We ran HSE on the (530)[001] symmetric tilt CSL boundary (Σ = 17) in B1-phase MgO (remark: not checked against measurements; a lower structure may exist) and found that its separation energy is 1.30 J m-2.
When Si2H6 adsorbed on hydroxylated monoclinic ZrO2(-111), with 4.5 bridging OH per nm² (coverage 0.75 per nm², intact) is calculated with r2SCAN+rVV10 (remark: a bond of the surface opens), the VL shift upon adsorption is 0.55 eV.
When a free-standing 1.11 nm thick (111) film of Ir (Fm-3m) (5 atomic layers, with 7.8 Cl atoms/nm² adsorbed in an ordered layer on the top face) is calculated with RPBE on rescaled r2SCAN geometries (remark: not checked against measurements; the adsorbed atoms are so close that they probably repel and overlap), the [E(slab + n Cl) − E(slab) − (n/2) E(Cl2)]/n without ZPE is -0.81 eV.
When a Cl atom (bonded to Si of the surface) of reacted ClF3 (split into Cl (on Si) and 3 × F (on Si)) on CoSi2(111) (bare, Si-Co-Si termination) (coverage 0.91 per nm²) is calculated with r2SCAN+rVV10 (remark: other products may be lower), the chlorine–silicon bond distance to the surface is 2.06 angstrom and the height h above the top non-H atom of the adsorbate-free slab is 1.9 angstrom.
We ran r²SCAN on C at the coincidence interface of Cu(111) with Ta-terminated WC-type TaN(0001) (most stable site, one solute atom per 0.66 nm², matched at 4:3 surface cells, rotated by 30°, TaN strained by -0.6% and -0.6%) (remark: an idealized interface, with no sites tried inside the TaN; the two sides sheared, so it depends on the coverage) and found that its d_min(C-Cu) at the C solute is 1.89 angstrom, its d_min(C-Ta) at the C solute is 2.07 angstrom, its Bader charge on the C solute atom is -1.46 e and its V_Vor(C solute) is 8.8 Å3.
When an O atom (bonded to 2 In and 2 Zn; 2.74 Å from the defect) at an O vacancy holding one H (charge -1; as H on metal; the missing O was bonded to 1 In, 1 Ga and 2 Zn; nearest metals In at 1.7 Å, In at 2.1 Å, Zn at 2.2 Å, Ga at 2.7 Å and Zn at 3.2 Å) in amorphous indium gallium zinc oxide with an atomic ratio of In:Ga:Zn = 1:1:2 is calculated with r²SCAN (remark: such values missed their lab check; a learned potential made the glass; metals trap two of the electrons, and in HSE06 such forms are almost never as stable as charge +1; includes a lasting rearrangement of the glass), the ¹⁷O quadrupolar coupling constant C_Q is -2.75 MHz and the asymmetry ηQ of the quadrupole coupling tensor is 0.56.
When the loss of H⁻ from NbH4 on gas-phase electron attachment to leave neutral NbH3 is calculated with CCSD(T)//ωB97X-D3(BJ) (remark: not checked against measurements; a structure keeps a stray imaginary mode), the thermodynamic threshold energy at 0 K is 2.07 eV.
When the reaction Al(CH3CH(CH2)CH3)3(g) + Ru(EtCp)2(g) → RuAl(s) + 2 cyclo[C(CHCH3)CHCHCHCH](g) + 3/2 CH3CH(CH3)CH3(g) + 3/2 CH3C(CH2)CH3(g) + H2(g) is calculated with ωB97M(2) with measured sublimation enthalpies and rev-vdW-DF2's formation energy of the solid (remark: the same calculation in ωB97M-V missed its lab check), the ΔHr at 298 K is 2.11 eV.
We ran optB88-vdW//r2SCAN+rVV10 on the reaction O-H* + HfCp2Me2 → O-Hf(C5H5)Me2* + CpH (HfCp2Me2 = bis(cyclopentadienyl)dimethylhafnium) at a full inhibitor layer of butanethiol (bound by BuSH + OH* → C4H9S* + H2O; 3.3 per nm²) on amorphous HfO2 with 6.7 OH per nm² (1.19 nm² cell) (remark: not checked against measurements; a surface atom is drawn up, over an unknown barrier; one patch of a glass that a learned potential made; the separated products may be too high) and found that its reaction energy to the fully separated products, referenced to the separated reactants is 0.57 eV.
When Mo(CO)2 adsorbed on the Mo(321) surface precovered with 10.8 × 10^14 N atoms/cm² (1.11 nm² cell) is calculated with optB88-vdW//rev-vdW-DF2 (remark: the same calculation in rev-vdW-DF2 missed its lab check on clean surfaces; the surface itself rearranges; the layer rearranges into a higher form than its reference, and a lower one may exist; the layer has a lower arrangement that the search missed; the search may have missed a lower arrangement of the layer), the formation energy referenced to solid Mo and gas-phase CH4, H2O and H2 is 2.12 eV and the adsorption energy penalty vs. the clean surface (positive = weaker binding) is 1.05 eV.
When the gas-phase dissociation Ru(O2CH)2⁺ → Ru(O2CH) + O2CH⁺ (rearranged) is calculated with ωB97M-V//ωB97X-D3(BJ) (remark: not checked against measurements), the ΔE of dissociation at 0 K is 3.23 eV.
We ran RPBE on Si surface vacancy on C40 TaSi2(10-11) (Si-terminated) (top atoms shifted to the lowest form found in the cut's own cell) (remark: the same calculation in r2SCAN missed its lab check on pure metals' adatoms; its lowest form is 2 × Si vacancy plus Si adatom; a lower path may exist) and found that its Em (∥ [010]) is 1.15 eV, its activation energy Q for [010] diffusion, formation plus migration, at exact stoichiometry and 300 °C is 1.55 eV, its ΔE_mig (∥ [010], relative to lowest metastable state on path) is 1.05 eV, its migration energy perpendicular to [010] is 1.31 eV, its diffusion activation energy Q = E_f + Em across [010], stoichiometric crystal at 300 °C is 1.71 eV and its energy barrier for migration transverse to [010] from the lowest metastable minimum on the path is 1.21 eV.
When the jump of one solute Ni atom into a neighboring Au vacancy in Au (Fm-3m) (2.92 Å jump with fractional vector 0, 0.5, 0.5) is calculated with r2SCAN + a wind-force scattering model (remark: this method missed its lab check; rough, as its electronic state may switch along the path; two electronic states nearly tie, and the other would give another value; not relaxed in its magnetic state), the electron-wind coefficient K = Z*_wind ρ for current along the jump (negative for a push along the electron flow) is -48 μΩ-cm.
When the reaction OH* + H2 → H* + H2O on amorphous WO3 with 4.1 OH/nm² (model of the native oxide on W) (1.46 nm² cell) is calculated with r2SCAN+rVV10 (remark: this method missed its lab check on barriers; from a constrained structure, not a true saddle; one patch of a glass that a learned potential made), the ΔE‡ (from the adsorbed state) is 1.67 eV and the transition-state energy referenced to the reactants at infinite separation is 1.58 eV.
We ran r²SCAN on the 24 In atoms in amorphous In-Zn-O with In:Zn = 1:2 (defect-free, quenched sample 1) (remark: not checked against measurements; a learned potential made the glass) and found that its atom-to-atom spread (1σ) of the initial-state In 1s shift is 0.22 eV, its most negative deviation of the initial-state indium 1s binding energy from its mean is -0.38 eV and its largest upward shift of the In 1s core-level binding energy from its site-averaged value (initial-state model) is 0.43 eV.
When a surface Si atom (bonded to 4 Ni and Si, and to S of the adsorbate; 0.1 Å above the adsorbate-free surface's top heavy atom) beside reacted SOCl2 (split into OS (on Ni and Si) and 2 × Cl (on Si)) on clean NiSi(010) (Pnma setting, b the shortest axis) (coverage 0.89 per nm²) is calculated with r2SCAN on r2SCAN+rVV10 geometries (remark: the thin slab distorts; the surface is metastable, as it has a lower form; other products may be lower), the Bader charge on Si in the ground state is 0.69 e and the final-state Bader charge of Si, including the core-hole charge is -0.21 e.
We ran r²SCAN on a surface Si vacancy on Ru/Si-terminated RuSi(211) (CsCl structure) (ideal cut) (remark: not checked against measurements; this ideal face wouldn't be stable in equilibrium) and found that its Vineyard attempt frequency across [01-1] is 12 THz and its abs(ν‡), imaginary mode at the transition state, across [01-1] is 3.0 THz.
When solid Ti(C7H13BN)Cl3 (molecular crystal, space group P21, 2 formula units per primitive cell) is calculated with rev-vdW-DF2, the average titanium–chlorine bond length is 2.246 angstrom, the average titanium–boron bond length is 2.510 angstrom, the average titanium–carbon bond length is 2.349 angstrom, the average titanium–nitrogen bond length is 2.297 angstrom, the closest intermolecular Cl···H contact is 2.72 angstrom and the closest intermolecular Cl···B contact is 3.47 angstrom.
When an O atom (bonded to 3 In and 1 Ga at 1.92 to 2.42 Å) (the higher in coupling of 2 such) in amorphous In-Ga-O with In:Ga = 3:1 (defect-free, quenched sample 3) is calculated with LAK on r2SCAN geometries (remark: such values missed their lab check; a learned potential made the glass), the ¹⁷O quadrupolar coupling constant C_Q is 4.53 MHz.
We ran r²SCAN on an In atom (bonded to 5 O; to 6 O without the defect; 2.35 Å from the defect) at an O vacancy (charge 0; the missing O was bonded to 4 In; nearest metals In at 2.0 Å, In at 2.0 Å, In at 2.4 Å, In at 2.7 Å and In at 4.0 Å) in amorphous form of In2O3 (remark: such values missed their lab check, which had only other elements; a learned potential made the glass; it may ionize in a larger cell; the sign means little, as η is near 1) and found that its QCC C_Q for In-115 is 228 MHz and its asymmetry ηQ of the quadrupole coupling tensor is 0.92.
When the reaction Si-O + NH3 → Si-NH2 + H-O of one molecule with one Si-O bond in organosilicate glass (SiCOH) with one methyl group to each Si (modelled as Si22C22O33H66) (at one 1.63 Å bond picked for a low transition state, with the attacked Si bonded to 3 O and 1 C, and the leaving O to 2 Si at an angle of 140° to the bond) is calculated with r2SCAN+rVV10 (remark: this method missed its lab check on reaction energies; the glass is a bond-switching model), the overall reaction energy from the free gas molecule and guest-free glass to the product (negative if downhill) is 0.27 eV.
We ran ωB97M-V/SMD//B3LYP-D4 on the aqueous cleavage of the Si-N bond of Si(NH2)2(OH)-NHSiH3 (a cluster model of silicon nitride) by HF2⁻ with NH4⁺ (3 further explicit waters, etchant at 1 mol/L, its parts already together, associative path) (remark: this method missed its lab check) and found that its Eel(product complex) − Eel(separated reactants) is -129.2 kJ/mol.
When the β-Sn STGB with boundary plane (701) and tilt axis [010] is calculated with r²SCAN (remark: r2SCAN puts another bulk phase lower; may depend on the cell's size; the boundary is a wide layer), the d_min(Sn-Sn) is 2.97 angstrom.
We ran r2SCAN+rVV10 on the reaction Hf(NMe2)4 → C8H23HfN4* + H* (by C-H scission; Hf(NMe2)4 = tetrakis(dimethylamido)hafnium) at a full inhibitor layer of trimethylamine (bound by NMe3 → C3H8N* + ½ H2; 3.2 per nm²), less one molecule per cell, on bare Ru(0001) slab (1.57 nm² cell) and found that its Bader net atomic charge of the reacting Ru at the saddle point is 0.05 e, its Bader net atomic charge of the reacting C at the saddle point is 0.24 e and its Bader net atomic charge of the reacting H at the saddle point is -0.07 e.
We ran LDA on wurtzite ZnO co-doped with Na (8.33% of cation sites) and In (8.33% of cation sites) (stress-free, one quasi-random Zn40Na4In4O48 cell) (remark: the same calculation in r2SCAN+rVV10 missed its lab check; the gap is narrow, which makes responses unsure) and found that its ε∞ perpendicular to c is 5.47 and its ion-clamped dielectric constant parallel to c is 5.45.
When the Σ7 (21-30) twin boundary in WC-type TaN is calculated with GGA-PBEsol (remark: not checked against measurements; a lower structure may exist), the separation energy is 5.13 J m-2.
When the gas-phase silylation Ir(acac)(cod) + Si2H6 → Ir(SiH3)(cod) + SiH3OC(CH3)(CHC(CH3)(O)) (acac: acetylacetonate, cod: 1,5-cyclooctadiene) is calculated with ωB97X-D3(BJ), the ΔSTS (298 K, 1 bar, singlet, step 1 of 2, vs. separated reactants) is -180.4 J/(mol K) and the zero-point vibrational energy (ZPVE) of the transition state relative to the separated reactants for singlet step 1 of 2 is 8.0 kJ/mol.
When Al(NEt2)3 adsorbed on α-cristobalite SiO2(101) with 4.9 single silanols per nm² (coverage 0.61 per nm², intact) is calculated with r2SCAN+rVV10 (remark: at best metastable, as a reacted form is lower in r2SCAN+rVV10), the E_def,surf is 0.67 eV, the adsorbate preparation energy is 1.02 eV, the interaction term of the adsorption energy, with adsorbate and surface in their deformed geometries is -3.23 eV and the nonlocal correlation contribution to the adsorption energy (dispersion) is -0.73 eV.
When polar orthorhombic (Pca21) Hf0.5Zr0.5O2 with Ge on 6.25% of the cation sites ((111) film at +2% biaxial strain, one quasi-random Hf15Zr15Ge2O64 cell, uniform polarization reversal through the tetragonal structure) is calculated with r2SCAN+rVV10 (remark: not checked against measurements; the tetragonal structure is distorted), the polarization reversal barrier is 25.9 meV per formula unit, the E_reversed − E_initial (dopants fixed in place) is 16.6 meV per formula unit, the Ps = ΔP/2 along the c axis is 37.5 μC cm⁻² and the out-of-plane spontaneous polarisation is 21.4 μC cm⁻².
We ran CCSD(T)//PBE0-D3(BJ) on the gas-phase reaction Pt(CH3)2(cod) → Pt(cyclo[CH2CH2CHCHCH2CHCHCH])(CH3) + CH4 (cod: 1,5-cyclooctadiene) (remark: not checked against measurements) and found that its enthalpy change for the reaction at 298 K is 99.9 kJ/mol.
We ran r2SCAN with HSE06 band edges on a P-on-O substitution (PO) in alpha-quartz germanium dioxide (remark: an unsure finite-size correction; the host's gap may be too narrow; this method missed its lab check) and found that its (+5/+4) charge transition level above the VBM is 1.09 eV, its (+5/+4) charge transition level below the CBM is 4.39 eV, its (+4/+3) charge transition level above the VBM is 1.52 eV, its (+4/+3) charge transition level below the CBM is 3.96 eV, its (+3/+1) charge transition level above the VBM is 2.43 eV and its (+3/+1) charge transition level below the CBM is 3.06 eV.
We ran PBEsol ΔSCF on r2SCAN+rVV10 geometries on a Cl atom (in Cl3Hf; bonded to Hf; one of 3 alike) of the adsorbed product of the step O-H* + HfCl4 → O-HfCl3* + HCl on OH/4H-SiC(0001) (1 OH on every top-layer Si) (coverage 1.02 per nm²) (remark: its lab check passed, but had no case like this; an idealized termination; the product may have lower forms) and found that its Cl 2p3/2 core-electron binding energy (CEBE) from the adsorbate-free substrate's vacuum level on a scale anchored to one measured line is 203.30 eV.